{"compound": "(1 0 3) Al4Si3O12 surface", "space_group": "I-42d, #122", "method": "r2SCAN", "surface energy [J/m2]": 1.49}
{"compound": "ZnBe3Se4", "space_group": "P-4m2", "system": "(114) surface", "method": "r²SCAN+rVV10", "surface energy [J/m2]": 0.64}
{"compound": "Rb4O", "space_group": "I4/mmm", "system": "(110) surface", "method": "r²SCAN+rVV10", "surface energy [J/m2]": 0.15}
{"compound": "(1 2 1) Mg3VO4 surface", "space_group": "P2/c, #13", "method": "r²SCAN+U", "surface energy [J/m2]": 1.17}
{"compound": "(1 0 -2) ordered Hg0.25Zn0.75Sb2 surface", "space_group": "P21, #4", "method": "r²SCAN+rVV10", "surface energy [J/m2]": 0.45}
{"compound": "(1 0 1) CdAlSiAs3 surface", "space_group": "P21, #4", "method": "r2SCAN", "surface energy [J/m2]": 0.56}
{"compound": "(01-15) V2Mo3 surface", "space_group": "R-3m, #166", "method": "r2SCAN", "surface energy [J/m2]": 2.98}
{"compound": "(21-34) BaLaSbSe surface", "space_group": "R3m, #160", "method": "r2SCAN", "surface energy [J/m2]": 0.62}
{"compound": "(1 5 0) YCuGaSi surface", "space_group": "Cmcm, #63", "method": "r2SCAN", "surface energy [J/m2]": 1.26}
{"compound": "(01-12) Y2ThGe4Si8O4 surface", "space_group": "R-3m, #166", "method": "r2SCAN", "surface energy [J/m2]": 1.34}
{"compound": "(3 1 1) Ba2MgNbO6 surface", "space_group": "Fm-3m, #225", "method": "r2SCAN", "surface energy [J/m2]": 0.85}
{"compound": "LaGaGeO5", "space_group": "P-1", "system": "(110) surface", "method": "r2SCAN", "surface energy [J/m2]": 0.45}
{"compound": "BaPt2B2", "space_group": "I4/mmm", "system": "(101) surface", "method": "LDA", "surface energy [J/m2]": 1.01}
{"compound": "(1 0 2) chalcopyrite ZnSiAs2 surface", "method": "r2SCAN", "surface energy [J/m2]": 0.81}
{"compound": "(3-1-21) Fe8Sn surface", "space_group": "R-3, #148", "method": "r2SCAN", "surface energy [J/m2]": 2.21}
{"compound": "(1 2 2) OF2 surface", "space_group": "Aea2, #41", "method": "r²SCAN+rVV10", "surface energy [J/m2]": 0.09}
{"compound": "(1 0 1) NaAlS2 surface", "space_group": "Pbca, #61", "method": "r²SCAN+rVV10", "surface energy [J/m2]": 0.71}
{"compound": "(1 3 1) Na2SnS3 surface", "space_group": "C2/m, #12", "method": "r²SCAN+rVV10", "surface energy [J/m2]": 0.42}
{"compound": "(0 2 -1) Mg2Zr5O12 surface", "space_group": "P-1, #2", "method": "r2SCAN", "surface energy [J/m2]": 1.14}
{"compound": "(0 0 1) CsGe2Br5 surface", "space_group": "P1, #1", "method": "r²SCAN+rVV10", "surface energy [J/m2]": 0.16}
{"compound": "(1 1 1) ordered GaSb0.75As0.25 surface", "space_group": "P-43m, #215", "method": "r²SCAN+rVV10", "remark": "may be polar", "surface energy [J/m2]": 0.90}
{"compound": "Sc3TcC4", "space_group": "Immm", "system": "(100) surface", "method": "r2SCAN", "surface energy [J/m2]": 2.30}
{"compound": "(10-10) Li3Zn2Sn4 surface", "space_group": "P63/mmc, #194", "method": "r2SCAN", "remark": "perhaps lowered by a distortion", "surface energy [J/m2]": 0.42}
{"compound": "BaLaNb2O3N3", "space_group": "P1", "system": "(011) surface", "method": "r2SCAN", "surface energy [J/m2]": 1.31}
{"compound": "(1 1 1) KBaBiNbO6 surface", "space_group": "F-43m, #216", "method": "r2SCAN", "remark": "perhaps lowered by a distortion", "surface energy [J/m2]": 0.72}
{"compound": "(11-24) InTe surface", "space_group": "P63/mmc, #194", "method": "r²SCAN+rVV10", "surface energy [J/m2]": 0.48}
{"compound": "(10-11) ordered Ga0.5Al0.5SiSe surface", "space_group": "P-3m1, #164", "method": "r²SCAN+D4", "surface energy [J/m2]": 0.97}
{"compound": "(1 0 1) SnBrF surface", "space_group": "P21/c, #14", "method": "r2SCAN", "surface energy [J/m2]": 0.14}
{"compound": "Zn4P6N12S", "space_group": "I-43m", "system": "(110) surface", "method": "r2SCAN", "surface energy [J/m2]": 2.05}
{"compound": "(10-17) Bi3InS6 surface", "space_group": "R3m, #160", "method": "r²SCAN+rVV10", "surface energy [J/m2]": 0.51}
{"compound": "Pt2BeGa2", "space_group": "P-3m1", "system": "(01-11) surface", "method": "PBEsol", "surface energy [J/m2]": 1.35}
{"compound": "(0 2 1) Na5Sb surface", "space_group": "Pmmn, #59", "method": "r2SCAN", "surface energy [J/m2]": 0.22}